{"formula": "ZrTa2SiC4(11-20) surface", "sg": "P3m1", "case": "8.4 Å slab", "xc": "PBEsol", "E_vac − EF [eV]": 3.67}
{"formula": "Cu3Sn(111) surface", "sg": "Pm-3m", "case": "4.4 Å slab", "xc": "PBEsol", "E_vac − EF [eV]": 4.56}
{"formula": "PdNi5(11-20) surface", "sg": "P-6m2", "case": "7.6 Å slab", "xc": "PBEsol", "E_vac − EF [eV]": 4.68}
{"formula": "Sb3Te2Se2", "sg": "C2/m", "case": "(010) surface, 10.7 Å film", "xc": "r2SCAN", "remark": "doubtful", "E_vac − EF [eV]": 4.47}
{"formula": "Mo4ReS8Se2", "sg": "Cm", "case": "sheet, 2 monolayers", "xc": "r²SCAN+D3(BJ)", "E_vac − EF [eV]": 4.17}
{"formula": "Ca4Au5In(110) surface", "sg": "P4/mmm", "case": "5.0 Å slab", "xc": "r2SCAN", "E_vac − EF [eV]": 2.93}
{"formula": "HfTaS2Se2", "sg": "C2/m", "case": "sheet, 4 layers", "xc": "r²SCAN+D3(BJ)", "remark": "doubtful", "E_vac − EF [eV]": 5.07}
{"formula": "Ni2CuAl4(010) surface", "sg": "Amm2", "case": "5.5 Å slab", "xc": "HSE06", "remark": "doubtful: the cells may differ in a second way, such as a distortion that only some of them made, so their differences needn't come from the stated change", "E_vac − EF [eV]": 4.13}
{"formula": "Rh5Cu(010) surface", "sg": "C2/m", "case": "7.5 Å slab", "xc": "BLYP", "E_vac − EF [eV]": 4.82}
{"formula": "ScIrCoSn(110) surface", "sg": "F-43m", "case": "6.7 Å slab", "xc": "r²SCAN+rVV10", "E_vac − EF [eV]": 4.16}
{"formula": "MnNi5Zn6", "sg": "Immm", "case": "(001) surface, 16.9 Å film", "xc": "HISS", "E_vac − EF [eV]": 4.33}
{"formula": "VCoSi", "sg": "Pnma", "case": "(001) surface, 10.1 Å film", "xc": "BLYP", "E_vac − EF [eV]": 3.67}